Computed values

- Li$_2$S in P4$_2$/mnm, (210) slab: r2SCAN γ$_{surf}$ 0.4 J m⁻²
- fcc Fe, (211) slab: r2SCAN (remark: perhaps lowered by a distortion) γ$_{surf}$ 2.3 J m⁻² [expt.: Fe (γ, Fm-3m): mean surface energy 2.1 J/m² (polycrystal)]